Computed values

| crystal | symmetry | system | experimental value | theory | result |
|---|---|---|---|---|---|
| Bi$_{3}$Ta$_{12}$NbO$_{36}$ | #1 | - | - | r²SCAN | ρ 8.66 g cm⁻³; energy above the lowest-energy combination of other phases 65 meV/atom; crystal binding energy relative to isolated atoms 6.86 eV/atom |
| NbSb2 | C2/m | - | density = 8.22 g/cm³ (monoclinic) | HSE06 | ρ 8.33 g cm⁻³; energy above the lowest-energy combination of other phases -132 meV/atom |
| Ti$_{5}$B$_{6}$ | #65 | non-spin-polarized | - | r2SCAN+rVV10 | ρ 4.61 g cm⁻³; crystal binding energy relative to isolated atoms 6.64 eV/atom; DOS at the Fermi level 0.352 per eV per atom |
| Ca$_{24}$Co$_{5}$GaO$_{36}$ | #147 | - | - | r2SCAN+U | ρ 3.95 g cm⁻³; energy above the lowest-energy combination of other phases 38 meV/atom; DOS at the Fermi level 0.24 per eV per atom |